Calculated properties

Task: estimate the PET-OMAD-S+D3(BJ) (machine-learned potential) result for Li<sub>2</sub>SnI<sub>4</sub> (P-1, #2) (P-1 order).
Answer: average volume per atom 30 Å3/atom